## gas-phase dissociative electron attachment e⁻ + LiMe → Li + CH3⁻
PBE0-D3(BJ)//ωB97X-D3(BJ) results
remark: not checked against measurements
0 K thermochemical threshold energy: 1.91 eV